{"formula": "trigonal TlAu3Se2", "sg": "P-3m1, no. 164", "xc": "r²SCAN+rVV10", "energy of formation [eV per atom]": -0.11}